DFT results

[rSCAN] Zr4Co4Bi3Sb (No. 215) (remark: doubtful: it includes the strain energy of another functional's geometry): ΔE_mix vs. F-43m ZrCoBi and F-43m ZrCoSb = 2.420 meV atom⁻¹